Computed values

PBEsol predicts that Pb3SSe2 (P-3m1) has a volume of 27.4 Å^3/atom.

PBEsol gives the (001) surface of Ca2LaSbO6 (P21/c) (12.3 Å film) (remark: doubtful: the cells may differ in a second way, such as a distortion that only some of them made, so their differences needn't come from the stated change) a specific surface energy of 1.34 J/m².